Simulation summary

Formula; Symmetry; Case; Method; Remark; Result
BN; F-43m; interstitial C, in the lowest form on its migration path; HSE; "a rival form or path lies close; not checked against measurements"; relaxation volume in charge state 0 11.3 Å³
m-O₂Zr; -; Ge interstitial defect (Geᵢ), in the lowest form on its migration path; GGA-PBEsol; "a rival form or path lies close; not checked against measurements"; "defect relaxation volume in charge state +4 at E_F = E_VBM 8.6 Å³; relaxation volume at charge +4, Fermi level at the bottom of the conduction band 12.4 Å³"
θ-Al2O3; C2/m; interstitial H, in the lowest form on its migration path; GGA-PBEsol; not checked against measurements; "defect relaxation volume in charge state +1 at E_F = E_VBM 2.4 Å³; relaxation volume at charge +1, Fermi level at the bottom of the conduction band 9.6 Å³"
rutile GeO2; P42/mnm; Y on Ge's site, in its lowest form at each charge; HSE; not checked against measurements; "defect relaxation volume in charge state -1 at E_F = E_VBM 16.5 Å³; relaxation volume at charge -1, Fermi level at the bottom of the conduction band 8.1 Å³; dΔE_f/dε for (001) in-plane biaxial strain (positive in tension), q = -1, ε_F = 0 at the VBM -263 meV/%; ∂E_form/∂ε for [100] uniaxial loading with free lateral relaxation, tensile strain positive, charge -1, Fermi energy at the VBM -72 meV/%"